derived from HSE06, and from the study of a defect (r2SCAN+rVV10, against HSE06's band edges) predicts that scandium-site chromium (Cr_Sc) in ScOI [P6cc, no. 184] has a separation of the Cr acceptor level E_A from the nearer of E_V and E_C of 1.73 eV.